Relaxed structures from a DFT study of the aqueous cleavage of the W-N bond of WO2(OH)-NHWO2OH (a cluster model of the oxidised surface of a nitride of W) by HF; 3 further explicit waters

They can include metastable forms and fragments. Learned potentials proposed many of the starting structures.

The reactants' complex (1 F, 10 H, 1 N, 9 O and 2 W atoms, singlet), relaxed in B3LYP-D4 in a continuum of water:
23
pbc="F F F"
O -2.366 -1.027 -1.887
W -0.962 -1.544 -1.02
O -1.37 -3.098 -0.385
O -0.024 0.458 -1.547
N -1.755 -0.54 0.828
W -1.507 1.461 1.338
O -1.484 2.38 -0.152
O -2.843 1.985 2.323
O 0.014 1.66 2.231
F 2.271 2.303 1.659
O 0.802 -1.479 0.408
O 0.271 -2.109 -2.37
O 2.389 0.504 -0.373
H -0.528 1.266 -1.303
H -2.767 -0.725 0.786
H 2.51 1.194 0.316
H 1.228 -2.344 0.522
H 0.906 0.606 -1.234
H 1.523 -0.821 0.198
H 0.529 -1.468 -3.054
H -1.404 -1.1 1.616
H 1.322 2.056 1.909
H 3.247 0.383 -0.808

The products' complex (1 F, 10 H, 1 N, 9 O and 2 W atoms, singlet), relaxed in B3LYP-D4 in a continuum of water:
23
pbc="F F F"
O -2.546 -1.093 -0.362
W -1.668 0.533 -1.014
O -0.528 -0.291 -2.038
O -1.345 1.15 0.768
N -0.454 2.381 -1.458
W 2.413 0.117 0.491
O 3.821 0.178 1.484
O 1.003 0.255 1.805
O 2.172 1.698 -0.173
F 3.208 -0.653 -1.092
O -0.774 -2.531 1.13
O -2.969 1.28 -1.897
O 1.493 -1.799 0.283
H -0.509 0.856 1.214
H 0.496 2.28 -1.075
H -3.362 -0.972 0.151
H 0.561 -2.074 0.647
H 0.875 -0.45 2.461
H -1.464 -2.031 0.623
H -0.901 -2.28 2.059
H -0.363 2.555 -2.463
H -0.863 3.221 -1.042
H 1.704 -2.33 -0.502

An intermediate (1 F, 10 H, 1 N, 9 O and 2 W atoms, singlet), relaxed in B3LYP-D4 in a continuum of water:
23
pbc="F F F"
O -1.906 1.546 -0.423
W -1.559 -0.132 -0.172
O -2.576 -0.595 1.151
O 0.177 0.114 -1.607
N 0.145 0.18 1.173
W 0.876 2.2 1.371
O 0.494 4.084 1.266
O 1.479 2.047 -0.265
O 2.235 1.997 2.413
F -0.706 2.172 2.548
O -0.673 -2.257 -0.081
O -2.403 -0.91 -1.707
O 1.394 -2.31 -1.806
H 0.782 0.845 -1.331
H -0.126 -0.173 2.095
H 1.32 -2.833 -2.621
H 0.12 -2.437 -0.651
H 0.733 -0.684 -1.784
H -0.479 -2.618 0.799
H -2.539 -1.872 -1.723
H 0.927 -0.405 0.858
H -0.017 4.483 1.989
H 2.304 -2.439 -1.492

An intermediate (1 F, 10 H, 1 N, 9 O and 2 W atoms, singlet), relaxed in B3LYP-D4 in a continuum of water:
23
pbc="F F F"
O 2.111 -0.895 -0.644
W 1.328 0.62 -0.998
O 2.301 1.796 -0.177
O -0.477 -0.309 -2.042
N -0.148 0.456 0.503
W -1.085 -1.542 1.34
O -1.742 -2.777 2.373
O -1.601 -1.963 -0.277
O 0.724 -2.129 1.348
F -2.443 -0.204 1.713
O -0.31 -0.432 3.256
O 1.825 0.847 -2.839
O -0.091 2.417 -1.519
H 1.339 -1.778 0.663
H 0.227 0.935 1.327
H -0.959 -0.999 -1.511
H 0.387 -0.911 3.734
H -0.284 -0.693 -2.912
H -0.987 -0.211 3.918
H 1.276 1.34 -3.469
H -0.97 1.006 0.237
H 0.371 3.203 -1.855
H -0.79 2.223 -2.167

The products' complex (1 F, 10 H, 1 N, 9 O and 2 W atoms, singlet), relaxed in B3LYP-D4 in a continuum of water:
23
pbc="F F F"
O 0.806 -1.807 1.96
W -0.478 -2.236 0.633
O -0.952 -3.825 1.141
O 0.86 -1.79 -0.734
N -1.607 -2.706 -1.279
W 1.303 1.976 0.615
O 2.85 2.737 0.422
O 1.242 0.875 -0.921
O 1.572 0.792 1.862
F 0.487 3.393 1.667
O -0.965 1.522 0.631
O -1.738 -1.065 0.952
O 0.409 3.436 -0.977
H 0.875 -2.187 -1.618
H -1.192 -3.477 -1.813
H 1.13 -0.869 2.002
H 0.603 4.379 -0.849
H 1.072 -0.103 -0.854
H -1.458 2.026 1.298
H -1.252 0.578 0.727
H -2.57 -2.983 -1.066
H -1.661 -1.899 -1.909
H 0.664 3.234 -1.892

The reactants' complex (1 F, 10 H, 1 N, 9 O and 2 W atoms, singlet), relaxed in B3LYP-D4 in a continuum of water:
23
pbc="F F F"
O 0.374 1.21 -2.33
W 0.414 -0.44 -1.782
O -0.565 -1.298 -2.912
O 1.807 0.317 -0.079
N -1.224 -0.016 -0.4
W -1.166 1.703 0.992
O -1.419 2.611 -0.673
O -2.353 2.574 1.903
O 0.437 2.223 1.436
F 0.339 -1.7 2.226
O -1.263 0.067 2.196
O 2.118 -1.124 -2.341
O 0.466 -2.2 -0.361
H -0.836 2.361 -1.422
H -2 0.177 -1.045
H 0.48 -2.068 0.624
H -1.517 0.289 3.107
H -0.361 -0.919 2.233
H 1.525 1.074 0.483
H 2.922 -0.782 -1.917
H -1.5 -0.866 0.098
H 2.151 -0.356 0.532
H 1.17 -2.837 -0.568

An intermediate (1 F, 10 H, 1 N, 9 O and 2 W atoms, singlet), relaxed in B3LYP-D4 in a continuum of water:
23
pbc="F F F"
O -0.01 2.663 1.947
W 0.666 1.332 0.757
O 2.224 1.933 0.312
O -1.537 0.831 0.674
N 0.424 0.101 -0.931
W 0.127 -2.266 -0.983
O 2.034 -2.202 -0.754
O -1.592 -1.56 -0.315
O -0.236 -3.928 -0.617
F 0.477 -2.248 1.51
O 1.032 0.044 1.904
O 0.005 -2.167 -2.704
O -0.193 2.869 -0.747
H -0.704 3.296 1.704
H -0.36 0.429 -1.503
H 2.414 -2.4 0.117
H 1.254 0.226 -1.518
H 0.712 -1.292 1.775
H -2.014 0.955 1.51
H 0.289 2.961 -1.587
H -2.183 -2.223 0.075
H -1.702 -0.111 0.358
H -1.129 2.755 -0.985

An intermediate (1 F, 10 H, 1 N, 9 O and 2 W atoms, singlet), relaxed in B3LYP-D4 in a continuum of water:
23
pbc="F F F"
O 0.193 2.724 1.815
W 0.726 1.245 0.736
O 2.379 1.615 0.407
O -1.537 0.949 0.645
N 0.389 0.053 -0.942
W -0.089 -2.309 -0.969
O -1.747 -1.468 -0.309
O 1.822 -2.378 -0.755
O -0.199 -2.18 -2.69
F 0.26 -2.305 1.469
O 0.85 -0.057 1.929
O -0.571 -3.945 -0.629
O 0.085 2.793 -0.869
H -0.662 3.176 1.723
H -0.383 0.42 -1.505
H -2.378 -2.076 0.107
H 1.218 0.105 -1.542
H 0.519 -1.343 1.759
H 2.185 -2.587 0.121
H 0.194 3.717 -0.588
H -1.997 1.101 1.486
H -1.763 0.017 0.345
H 0.505 2.732 -1.744
